Compound; Symmetry; Theory; Energy of formation [eV per atom]
YPdSi3; P2/m; r2SCAN meta-GGA; -0.67